Simulation summary

compound	space group	case	functional	remark	result
Al2InGaP3Sb	Amm2	-	DFT-r2SCAN	doubtful	me* 0.21 m₀
C4FeMn3	Pmm2, no. 25	-	MACE-MPA-0 (machine-learned potential)	-	highest Γ-point phonon frequency of the simulation cell 485.0 cm^-1
CN2VZr2	P3m1, no. 156	-	DFT-PBEsol	-	lattice constant a 3.161 angstrom; cell length c 7.550 angstrom
KH3Cu2P2O8F2	C2/m	-	MS-PBEl	-	maximum local spin moment 0.734 Bohr magnetons
NSc2Sn	R-3m, no. 166	(11-20) surface plane, 6.5 Å film	r²SCAN+D3(BJ)	-	workfunction 3.34 eV
Al3As5BGa	Imm2, no. 44	(1 0 0) surface plane, 3.9 Å film	DFT-HSE06	doubtful: it includes the strain energy of another functional's geometry	specific surface energy 0.60 J/m^2
NbRu5Si4	P4/mmm, no. 123	(1 1 0) surface plane, 4.1 Å film	DFT-PBEsol	-	average DOS within approximately ±0.2 eV of the Fermi level 0.818 states/eV per atom
Br6CrLiRb2	P-3m1, no. 164	(10-10) surface plane, 6.3 Å film	DFT (LDA)	-	magnetization M 0.30 Bohr magnetons per atom